Calculated properties

gas-phase dissociative ionization e⁻ + Y(SMe)3 → Y(SMe)2⁺ + SMe + 2 e⁻ by CCSD(T)//ωB97X-D3(BJ) (remark: not checked against measurements) → thermochemical threshold energy at 0 K 9.70 eV